{"formula": "Ca2Mg2HfScGe4", "sg": "Amm2", "case": "-0.8% biaxial strain in the (001) plane", "xc": "GGA-PBEsol", "lattice constant a [Å]": 4.063, "lattice constant b [Å]": 10.17, "lattice constant c [Å]": 9.830, "density [g/cm³]": 5.256, "mean distance to the nearest neighbour [Å]": 2.705, "shortest distance from Ge to its first shell of neighbours [Å]": 2.437}
{"formula": "SnC5", "sg": "P3m1", "xc": "PET-MAD-S 1.6 (machine-learned potential)", "energy of formation [eV per atom]": 1.2}
{"formula": "AuAg3In3Ga", "sg": "Amm2", "case": "-1% biaxial strain in the (010) plane", "xc": "rSCAN", "density of states within about 0.2 eV of the Fermi level [states/eV per atom]": 0.316}
{"formula": "O3-sodium chromite", "sg": "R-3m", "case": "-3% uniaxial strain along [1-100], other dimensions held", "xc": "GGA-PBE", "remark": "not the ground state", "largest spin moment on one atom [μB]": 2.693}
{"formula": "CrTi4NbN6", "sg": "P-3m1", "case": "+0.5% uniaxial strain along [0001]", "xc": "GGA-PBEsol", "net moment [μB per atom]": 0.2}
{"formula": "Li3Al2NiO6", "sg": "C2/m", "xc": "PET-OMat-S (machine-learned potential)", "bulk modulus [GPa]": 133}
{"formula": "Ba2TiSnO6", "sg": "P4/mmm", "case": "+1.5% biaxial strain in the (001) plane", "xc": "GGA-PBE", "energy relative to the unstrained cell [meV/atom]": 5.043, "mean in-plane stress, positive in tension [GPa]": 3.978}
{"formula": "WMoS2Se2", "sg": "P-6m2", "xc": "rev-vdW-DF2", "bulk modulus [GPa]": 54}